First-principles data

Calculations on Ag3V4O12 in P1 with r2SCAN yield a density of 4.91 g/cm³, an energy above competing phases of 31 meV/atom and a cohesive energy of 5.12 eV/atom.
With r2SCAN, we obtain for Nb2CCl2 in P-3m1 a density of 5.03 g/cm³, a cohesive energy of 5.82 eV/atom and a states at Fermi level of 0.251 per eV per atom.
Calculations on TlTeF5 in Pnma with r2SCAN+rVV10 yield a density of 6.08 g/cm³, an energy above competing phases of -86 meV/atom and a cohesive energy of 3.58 eV/atom.
With r2SCAN+rVV10, we obtain for Cu$_{2}$HgAlS$_{4}$ in #121 a density of 5.13 g/cm³, an energy above competing phases of 31 meV/atom, a cohesive energy of 3.72 eV/atom and a states at Fermi level of 0.73 per eV per atom.
Calculations on DyCuOSe in #129 with r2SCAN yield a density of 8.19 g/cm³ and an energy above competing phases of 9 meV/atom.
With r2SCAN, we obtain for CaPt$_{3}$Al$_{2}$ in #191 a density of 10.67 g/cm³, an energy above competing phases of 9 meV/atom, a cohesive energy of 5.50 eV/atom and a states at Fermi level of 0.21 per eV per atom.
Calculations on ZrNbNi$_{6}$ in #123 with r2SCAN yield a density of 8.90 g/cm³, an energy above competing phases of 116 meV/atom, a cohesive energy of 5.25 eV/atom and a states at Fermi level of 1.00 per eV per atom.
With r2SCAN+U, we obtain for HfNb$_{8}$Mo$_{7}$O$_{32}$ in #42 a density of 6.06 g/cm³, an energy above competing phases of 13 meV/atom and a states at Fermi level of 0.12 per eV per atom.